Calculated properties

2H-MoSe2 (P63/mmc) with I on 6.25% of the Se sites (2.0×10²¹ cm⁻³), bulk layered crystal, periodic array of neutral dopants, at the undoped r2SCAN+rVV10 lattice, no spin-orbit coupling by r²SCAN on r²SCAN+rVV10 geometries (remark: the same calculation in HSE06 missed its lab check) -> optical effective mass for E ∥ c (pure host, rigid bands, equal electron count) 0.777 mₑ, in-plane (⊥ c) electron optical mass for the rigid-band host at equal carrier concentration 0.782 mₑ
amorphous In-Ga-Zn oxide (In:Ga:Zn = 2:1:3), Zn atom (bonded to 4 O; 3.20 Å from the defect) at two interstitial H from a split H2 (charge 0; as one H on metal and a hydroxyl; the metals nearest to either H are Zn at 1.7 Å, Zn at 1.8 Å, Zn at 2.2 Å, In at 2.6 Å and In at 2.8 Å) by r²SCAN (remark: not checked against measurements; a learned potential made the glass; with the core hole its sign may differ) -> initial-state Zn 1s core-level shift (CLS) from the mean Zn binding energy in the defect-free film -0.45 eV, Zn 1s binding energy shift without final-state effects, relative to the same atom in the absence of the defect 0.02 eV
Al(CH3CH(CH2)CH3)2(EtCp) adsorbed on Al-terminated NiAl(100) by RPBE//rev-vdW-DF2 (remark: the same calculation in rev-vdW-DF2 missed its lab check; a bond is so stretched that an adsorbate may be little more than its pieces; an adsorbate's ring lies on the surface, and has nearly left its metal; some starts fell apart, so it may be short-lived) -> adsorption energy E_ads (negative = bound) -0.51 eV, formation energy referenced to solid Al and gas-phase CH₄ and H₂ 13.97 eV
[Ir(H₂O)₆]³⁺ + C₃H₄N₂ ⇌ [Ir(C₃H₄N₂)(H₂O)₅]³⁺ + H₂O in water, ligand, in any protonation state: imidazole by r²SCAN-D4/SMD//B3LYP-D4 with no outer waters (remark: the same calculation in ωB97M-V/SMD missed its lab check; the method's mean absolute error on like measurements is 10.1 log units) -> log10 of the complex formation constant at 25 °C 15.7
zirconium disilicide in Cmcm, no. 63, Re_Si defect, the lowest of the inequivalent sites, rich limits set by the pure elements or spontaneous vacancies, ignoring other compounds by r²SCAN (remark: not checked against measurements) -> solution energy of Re under Zr-rich conditions, relative to bulk Re 1.36 eV, solution energy of Re under Si-rich conditions, relative to bulk Re 2.15 eV
YF₃(010) + 1 YF₃ unit, reaction Y* + F* + Hacac(g) → Y(acac)* + HF(g) at the added Y atom (originally bonded to 6 F), 1.66 nm² cell by RPBE//r²SCAN+rVV10 (remark: not checked against measurements) -> reaction energy of the ligand's uptake 0.03 eV
Pmc21 MgZnO₂ doped with 1.3×10^21 cm^-3 Hf on Mg sites (6.25% substitution), ordered alloy, periodic array of neutral dopants, at the undoped r2SCAN lattice, no spin-orbit coupling by LAK on r²SCAN geometries (remark: not checked against measurements) -> εF − εc 1.509 eV
non-crystalline In-Ga oxide of metal composition In:Ga = 2:1, In atom (bonded to 4 O; to 5 O without the defect; 2.41 Å from the defect) at interstitial H (charge +1; as a hydroxyl; nearest metals In at 2.4 Å, In at 2.4 Å, In at 3.0 Å, Ga at 3.1 Å and Ga at 3.1 Å) by HSE06 on r²SCAN geometries (remark: such values missed their lab check, which had only other elements; a learned potential made the glass; the sign means little, as η is near 1) -> indium-115 quadrupolar coupling C_Q -309 MHz